Computed values

monoclinic TlSc3S5 in #11; r2SCAN; density: 3.99 g/cm3; E_hull (compound itself excluded from the hull): 9 meV per atom; cohesive energy (E_coh): 5.14 eV atom⁻¹
tetragonal Rb2CuAl4Si2 in #139; r2SCAN+rVV10; density: 3.28 g/cm3; E_hull (compound itself excluded from the hull): 12 meV per atom; cohesive energy (E_coh): 3.52 eV atom⁻¹; DOS at EF: 0.23 per eV per atom
monoclinic Cs4Bi2O5 in #12; r2SCAN+rVV10; density: 5.98 g/cm3; E_hull (compound itself excluded from the hull): 50 meV per atom; cohesive energy (E_coh): 3.52 eV atom⁻¹
CuAlCr4Te8 in F-43m; r2SCAN; density: 5.97 g/cm3; E_hull (compound itself excluded from the hull): -2 meV per atom; cohesive energy (E_coh): 3.28 eV atom⁻¹
trigonal Ca5Ta4O15 in #164; r2SCAN; density: 6.33 g/cm3; cohesive energy (E_coh): 6.78 eV atom⁻¹
monoclinic AlWO4 in #12; r2SCAN+rVV10; density: 7.73 g/cm3; E_hull (compound itself excluded from the hull): -28 meV per atom; cohesive energy (E_coh): 6.68 eV atom⁻¹ [experiment: density 7.69 g/cm³ (single crystal)]
tetragonal V4Os in #84; r2SCAN; density: 9.73 g/cm3; E_hull (compound itself excluded from the hull): 65 meV per atom; cohesive energy (E_coh): 5.66 eV atom⁻¹; DOS at EF: 0.91 per eV per atom
PdSn in P63/mmc; r2SCAN; density: 9.29 g/cm3; E_hull (compound itself excluded from the hull): 18 meV per atom; cohesive energy (E_coh): 4.17 eV atom⁻¹; DOS at EF: 0.45 per eV per atom
tetragonal Ba3SrZr4O11Te in #129; r2SCAN; density: 5.86 g/cm3; E_hull (compound itself excluded from the hull): 81 meV per atom; cohesive energy (E_coh): 6.59 eV atom⁻¹
triclinic Cs2Sb3As3Te in #2; r2SCAN+rVV10; density: 4.63 g/cm3; E_hull (compound itself excluded from the hull): 96 meV per atom; cohesive energy (E_coh): 2.75 eV atom⁻¹
Ta48CrSi15 in P1; r2SCAN; density: 14.11 g/cm3; E_hull (compound itself excluded from the hull): 48 meV per atom; cohesive energy (E_coh): 7.52 eV atom⁻¹; DOS at EF: 0.56 per eV per atom
triclinic Li3Zn4In2AlS10 in #1; r2SCAN+rVV10; density: 3.48 g/cm3; E_hull (compound itself excluded from the hull): 32 meV per atom; cohesive energy (E_coh): 3.67 eV atom⁻¹
hexagonal Sc2Tc3Si in #194; r2SCAN; density: 6.98 g/cm3; cohesive energy (E_coh): 5.77 eV atom⁻¹; DOS at EF: 0.60 per eV per atom
tetragonal Zr3Ge in #86; r2SCAN; density: 6.81 g/cm3; E_hull (compound itself excluded from the hull): 8 meV per atom; cohesive energy (E_coh): 5.83 eV atom⁻¹; DOS at EF: 0.99 per eV per atom
cubic ZrOsTe in #216; r2SCAN; density: 10.73 g/cm3; E_hull (compound itself excluded from the hull): 196 meV per atom; cohesive energy (E_coh): 5.91 eV atom⁻¹
trigonal ScTe3 in #164; r2SCAN+D4; density: 5.67 g/cm3; E_hull (compound itself excluded from the hull): 108 meV per atom; DOS at EF: 0.04 per eV per atom
tetragonal Cu2MoTe4 in #121; r2SCAN+rVV10; density: 6.31 g/cm3; E_hull (compound itself excluded from the hull): 53 meV per atom; cohesive energy (E_coh): 3.59 eV atom⁻¹
hexagonal CsC9 in #194; r2SCAN; density: 2.81 g/cm3; E_hull (compound itself excluded from the hull): 17 meV per atom; cohesive energy (E_coh): 6.98 eV atom⁻¹; DOS at EF: 0.24 per eV per atom
orthorhombic YNiAl2 in #63; r2SCAN+rVV10; density: 4.76 g/cm3; E_hull (compound itself excluded from the hull): -40 meV per atom; cohesive energy (E_coh): 4.86 eV atom⁻¹; DOS at EF: 0.38 per eV per atom
orthorhombic Sc7Ga(AsO4)8 in #42, spin polarization neglected; r2SCAN; density: 4.54 g/cm3; cohesive energy (E_coh): 5.36 eV atom⁻¹
ZnO; r2SCAN; density: 5.72 g/cm3; cohesive energy (E_coh): 3.79 eV atom⁻¹ [experiment: density 5.606 g/cm³ (bulk), cohesive energy 3.7563 eV per atom (hexagonal, 0 K)]
orthorhombic LaWSbO6 in #33; r2SCAN; density: 6.46 g/cm3; E_hull (compound itself excluded from the hull): 86 meV per atom; cohesive energy (E_coh): 6.00 eV atom⁻¹
tetragonal KMnZnAs2 in #119; r2SCAN; density: 4.41 g/cm3; E_hull (compound itself excluded from the hull): -4 meV per atom; cohesive energy (E_coh): 2.80 eV atom⁻¹; DOS at EF: 0.25 per eV per atom
orthorhombic TlIn2F7 in #71; r2SCAN+rVV10; density: 6.28 g/cm3; E_hull (compound itself excluded from the hull): -5 meV per atom; cohesive energy (E_coh): 4.08 eV atom⁻¹